Computed values

Experiment gives CdSe (P63mc) a band gap of 1.7 eV (hexagonal). According to HSEsol, wurtzite cadmium selenide in P63mc has a calculated E_gap of 1.5 eV.

According to r2SCAN+D3(BJ), Li3AgBr4 in Pm-3m has a calculated E_gap of 1.8 eV.

According to HSE06@PBE, GaAlN2 in R3m (+1% [1-100] uniaxial strain, lateral dimensions fixed) has a calculated E_gap of 3.9 eV.

At the GGA-PBEsol level, CdZnSeTe in P3m1 shows a calculated E_gap of 0.0 eV.